Calculated properties

When MnSe2 (P-3m1) is measured, the saturation moment per atom is 1.3 μB (monolayer, film, approximate, MBE-grown on GaSe-seeded GaAs). Calculations on 1T-MnSe2 (space group P-3m1) (+0.75% biaxial strain in the (0001) plane) with r2SCAN+rVV10 yield a net spin moment of 1.01 Bohr magnetons per atom.
With r2SCAN, we obtain for monoclinic AgLiP2 (space group C2/m) a volume of 19.0 Å³ per atom.
With r2SCAN, we obtain for orthorhombic PtIr3Mo4 (space group Fmm2) an enthalpy of formation of -0.35 eV per atom.
Calculations on hcp Zn (space group P6_3/mmc) (unrelaxed symmetry: Cmcm) with optB88-vdW (remark: doubtful: it includes the strain energy of another functional's geometry) yield an energy with respect to the hexagonal close-packed structure of -0.02 meV atom⁻¹.
Calculations on orthorhombic CdAuCsSe2 (space group Cmme) (-1.5% (001) biaxial strain) with PBEsol yield a static dielectric constant κ of 11.1.
Calculations on ZrTi3B2S2 (space group P3m1) with SevenNet-0 (machine-learned potential) (remark: without LO-TO splitting) yield an ω_max(Γ) of 522 1/cm.
Calculations on InGa3Al4As8 (space group R3m) with PBEsol yield an enthalpy of formation of -0.35 eV per atom.
With LDA+U, we obtain for tetragonal AgPdMg2 (space group P4/mmm) (remark: doubtful) a density of states within about 0.2 eV of the Fermi energy of 0.342 states/eV per atom and an average electron speed at the Fermi level of 8.833 10⁵ m/s.